Calculated properties

| Formula | Symmetry | System | Functional | Remark | Result |
|---|---|---|---|---|---|
| α-cristobalite SiO₂(101) slab bearing 4.9 single silanols (≡Si-OH) per square nanometer of surface | - | loss peak (mostly the O-H stretch of hydrogen-bonded OH bonded to La and Si; the lower in wavenumber of 2 such) in the infrared difference spectrum (after less before, reacting groups only, field normal to the surface, 20 cm-1 line width) of the step La-O-H* + Hf(NMe2)4 → La-O-Hf(NMe2)3* + HNMe2 (earlier: LaCp3 binds at O-H and loses Cp as CpH, then H2O replaces the grafted group's Cp with OH, releasing CpH (twice)), 1.6 nm² surface cell | r2SCAN+rVV10 | such values missed their lab check in r2SCAN+rVV10; other bonds also changed, which the equation doesn't show; the product may have lower forms | harmonic vibrational frequency 2982 cm⁻¹ |
| gas-phase ligand exchange Mo((CH3)3CN)2Cl2 + SiH3N(CH3)2 → Mo((CH3)3CN)2(N(CH3)2)Cl + SiH3Cl | - | - | PW6B95-D3(BJ)//ωB97X-D3(BJ) | not checked against measurements | ΔH_rxn at 298 K 6.2 kJ mol⁻¹ |
| tetragonal SrTiO3 | I4/mcm | Hg on Ti's site, net spin 0 μB at charge +2 and 1 μB at charge +1 | HSE06 | one charge is never the lowest (negative U); depends on the cell's size; may include a distortion of the host itself; such energies were too low in their lab check | Eem for electron capture at q = +2 (vertical, if radiative) 0.96 eV; vertical photoionization energy for electron emission from charge state +1 3.32 eV; vertical optical ionization energy, hole to the valence band, initial charge state +2 2.39 eV |
| S in place of one Si atom 5.3 Å below the Si-terminated ZrSi2(021) surface | - | axes c < a < b | rev-vdW-DF2 | this method missed its lab check on pure metals | S-for-Si substitutional energy with μ(S) = E(H₂S, gas) − E(H₂, gas) and μ(Si) = E(solid Si) per atom -0.14 eV |
| zircon-type ZrSiO₄ | - | aluminum–aluminum complex (Al_Si–Al_Si), charge -1, spin 1/2, about Cs symmetry, nucleus: Al with 4 O at 1.70 to 1.81 Å, part of the defect, 1.81 Å from the atom with the most spin | HSE06 | this charge is never the stable one; the isotropic part lacks core polarization | ²⁷Al isotropic hyperfine coupling constant -21.6 MHz; axial part b of the aluminum-27 hyperfine interaction (A∥ = A_iso + 2b) 1.41 MHz |
| Cl occupying the oxygen site in amorphous 4:2:3 In-Ga-Zn oxide | - | original local environment of the O site: 1 Ga at 1.82 Å, 2 Zn at 1.97 and 2.02 Å, 1 In at 2.26 Å | DD-PBE0 | a learned potential made the glass; not checked against measurements; one site in one model; one of its charges may have a lower form; includes a lasting rearrangement of the glass | charge-state transition level (1+/1−) under the CBM -0.51 eV |
| Te-site-doped CdTe (F-43m) with 9.0×10²⁰ Cl atoms per cm³ (6.25% of that sublattice) | - | neutral dopants in a periodic supercell, lattice constants fixed at the undoped r2SCAN+rVV10 values, without SOC | LAK on r2SCAN geometries | not checked against measurements | rms electron–defect scattering matrix element of the dopant multiplied by supercell volume Ω, for q = 0.96 Å⁻¹ at 1.06 eV from the conduction band edge 110 eV Å³ |
| hexagonal La₂O₃ | - | hydrogen–hydrogen complex (Hᵢ–Hᵢ), charge 0, C2h symmetry, local vibrational mode: the 4th highest of 4, a hindered rotation of H2, far from harmonic | r2SCAN | - | fraction of the mode's kinetic energy on one of the two H atoms of the defect 0.50; mode kinetic energy fraction on the second of the defect's two H atoms 0.48; inclination to the c axis of the motion of one atom of the defect's hydrogen pair 15 deg |
| Bi diffusion along the Rh(111)/Ti-terminated TiN(111) coincidence interface | - | coincidence-site match of 16:13 surface cells, θ = 13.9°, TiN strain -0.4%, -0.4% | PBEsol | the same calculation in r2SCAN missed its lab check; an idealized interface | solute segregation energy from the preferred site in bulk rhodium (negative for binding) -0.43 eV |
| Si₂CN₄ | Aea2 | iron interstitial (Feᵢ) | r2SCAN with HSE06 band edges | a lower state may be missing; the carriers may be the host's own; a charge may not be stable | lowest stable charge state q -3 e |
| uncharged 180° domain wall in the SnS-prototype PbGeTe₂ monolayer with germanium and tellurium above and lead and tellurium below | - | started on a row with a lower metal, two walls per 6 cells | r2SCAN+rVV10 | not checked against measurements; the wall may be at a saddle, and functionals differ widely | σDW (negative if stripe domains are more stable) 49.83 meV/Å; peak polar displacement between the walls normalised to that of the uniformly polarised layer 0.97 |
| bimolecular oxidative-addition reaction between NiCl₂(g) and CH₃OH(g) producing NiH(CH₃O)Cl₂(g) | - | - | ωB97X-D3(BJ) | a species has a lower, rearranged form; a species is a high-lying triplet, not what would really form | Hirshfeld (stockholder) charge of nickel in the product 0.23 e |
| YAl₃N₄ | Cm | aluminum-site lithium (Li_Al), ordered alloy, Wyckoff position 2a, coordinated by 4 N at an average distance of 1.95 Å | DD-RSH-CAM | this charge state isn't settled | Li–N nearest-neighbour bond length for charge +2 1.95 Å; Δr(Li) from the lattice site, q = +2 0.77 Å; Li–N nearest-neighbour bond length for charge +1 2.01 Å; Δr(Li) from the lattice site, q = +1 0.55 Å; Li–N nearest-neighbour bond length for charge 0 1.95 Å; Δr(Li) from the lattice site, q = 0 0.47 Å |
| the reaction SiH4* → SiH3* + H* on Ru(10-15) precovered with 5.9 Si per nm² | - | 1.35 nm² cell | harmonic transition-state theory on RPBE//rev-vdW-DF2 | it may split as it lands; no saddle was found on the path | 200 °C forward rate constant, log10(k/s⁻¹) 12.6; 300 °C forward rate constant, log10(k/s⁻¹) 12.7; 400 °C forward rate constant, log10(k/s⁻¹) 12.8 |
| luzonite Ga3AlAs4 | P-43m | Re on Ga's site, an ordered alloy, with the pure elements as reservoirs | r2SCAN with HSE06 band edges | not checked against measurements | formation energy with the Fermi level at midgap 3.28 eV; most stable charge state with the Fermi level at midgap 0.00 e |
| zinc-blende GaP | F-43m | Sb on Ga's site, net spin 0 μB at charge +2 and 1 μB at charge +1 | r2SCAN | such barriers missed their lab check, and real ones can be far lower | activation barrier for capture of an electron at charge +2, Marcus model 0.79 eV; hole capture barrier Eb (classical, CCD, initial charge state q = +1) 0.24 eV; nonradiative hole capture barrier in the Marcus approximation, charge state +1 before capture 0.22 eV |